Simulation summary

A neutral vacancy on the selenium sublattice in Tl2HfSe3 [P21/m] (Se-rich regime) was studied in r²SCAN+rVV10, where its formation energy E_f equals 2.9 eV.